First-principles data

r2SCAN predicts that Zr3Hf3O2 (P1) has a calculated energy band gap of 0.00 eV.
r2SCAN predicts that the (100) surface of ZrTi3Nb3 (P21/m) (13.3 Å film) has a calculated energy band gap of 0.00 eV.
MS0 predicts that Te2O3F2 (P-1) has a calculated energy band gap of 3.80 eV.
PBEsol predicts that the (311) surface plane of platinum (Pt) (Fm-3m) (4.7 Å film) has a calculated energy band gap of 0.00 eV. Experimentally, bulk Pt (Fm-3m) has a band gap of 0 eV (a metal, no gap).
GW (G0W0 from HSE06) gives AlCd2AgS4 (I-42m) a calculated energy band gap of 2.88 eV.
r2SCAN predicts that the (110) surface plane of AlCuIrRu (P4mm) (4.0 Å film) has a calculated energy band gap of 0.00 eV.
HSE06 predicts that the (111) surface plane of Al2Y6O (Fm-3m) (10.9 Å film) has a calculated energy band gap of 0.00 eV.
LDA predicts that the (11-20) surface of Pb2Cd2SnSe5 (R-3m) (6.3 Å film) (remark: doubtful) has a calculated energy band gap of 0.00 eV.
HSE06 predicts that the (100) surface plane of Co2RhIr (I-4m2) (5.4 Å film) has a calculated energy band gap of 0.00 eV.
HSE06 predicts that In3TiZr4 (I4/mmm) has a calculated energy band gap of 0.00 eV.
HISS predicts that Sr2Sn3O8 (C2/m) has a calculated energy band gap of 5.09 eV.
LDA gives Ni2Co2W3NbGe4 (Pm) a calculated energy band gap of 0.00 eV.
PBEsol gives the (11-20) surface plane of PtLaSbO6 (P312) (5.3 Å film) a calculated energy band gap of 0.96 eV.
PBEsol predicts that the (100) surface plane of Zn4BeS5 (I-4m2) (7.4 Å film) has a calculated energy band gap of 2.67 eV.
r2SCAN gives the (001) surface plane of NiNbAs (Pnma) (7.2 Å film) a calculated energy band gap of 0.00 eV.
r2SCAN+D3(BJ) gives the (010) surface plane of Ba2GeO2S2 (P21/m) (9.2 Å film) a calculated energy band gap of 3.52 eV.
MGGAC predicts that the (001) surface plane of Sn2Au3Ge2 (C2/m) (12.5 Å film) has a calculated energy band gap of 0.00 eV.
evGW0@r2SCAN predicts that Hg4BeS5 (I-4) has a calculated energy band gap of 0.98 eV.
HSE06 gives HfZrRuCo (F-43m) a calculated energy band gap of 0.00 eV.
PBEsol predicts that Hf2TeSe (Pc) has a calculated energy band gap of 0.00 eV.
rVV10 gives a two-dimensional crystal of InSn2SbTe5 (P21) (2 layers) a calculated energy band gap of 0.73 eV.
HSE06 gives the (100) surface plane of Sc5GeTe4 (I4/m) (18.2 Å film) a calculated energy band gap of 0.00 eV.
HSE06 predicts that Y2OsNiSi3Ge (Pm) has a calculated energy band gap of 0.00 eV.
PBEsol predicts that the (110) surface plane of CoMn2V3 (P4/mmm) (8.1 Å film) has a calculated energy band gap of 0.00 eV.
HSE06 gives the (11-20) surface plane of AlB2-type Zn2Sc (8.6 Å film) a calculated energy band gap of 0.00 eV.
HSE12 predicts that a two-dimensional crystal of bismuth selenide bromide (BiSeBr) (P63mc) (2 layers) has a calculated energy band gap of 2.10 eV. When bulk BiSeBr (Pnma) is measured, the optical gap is 1.5 eV (light polarised E parallel to c).
PBEsol predicts that the (010) surface plane of HgBeS2 (Pmn21) (7.6 Å film) has a calculated energy band gap of 1.43 eV.
HSE06 predicts that the (11-20) surface plane of ErKTe2 (R-3m) (4.4 Å film) has a calculated energy band gap of 2.88 eV.
HSE06 gives Nb5Ta3N6 (Amm2) a calculated energy band gap of 0.00 eV.
PBEsol gives MgCdSSe (Cm) a calculated energy band gap of 1.46 eV.
HISS predicts that cobalt arsenide sulfide (CoAsS) (Pmn21) has a calculated energy band gap of 1.24 eV. Experiment gives CoAsS (cobaltite, Pca21) a band gap of 0.75 eV (298 K).
optB88-vdW gives the (110) surface plane of SnCuRhTi (F-43m) (6.6 Å film) a calculated energy band gap of 0.00 eV.